Task: estimate the HSE06 result for the chlorine interstitial (Cl_i) in ordered inverse spinel dizinc stannate (P4122, No. 91).
Answer: nearest-neighbor Cl-O distance (charge state +1) 1.67 Å and nearest-neighbor Cl-Zn distance (charge state -1) 2.24 Å

Task: estimate the DD-RSH-CAM result for the chlorine interstitial (Cl_i) in ferroelectric lithium metatantalate (remark: the guest may have taken a host atom's site).
Answer: nearest-neighbor Cl-O distance (charge state +3) 1.57 Å and nearest-neighbor Cl-O distance (charge state +1) 1.64 Å

Q: What does r²SCAN give for the chlorine interstitial (Cl_i) in bixbyite diindium trioxide (Ia-3, No. 206)?
A: The nearest-neighbor Cl-O distance (charge state +3) is 1.75 Å, the nearest-neighbor Cl-O distance (charge state +1) is 1.81 Å, the nearest-neighbor Cl-O distance (charge state 0) is 2.29 Å and the nearest-neighbor Cl-In distance (charge state -1) is 2.44 Å.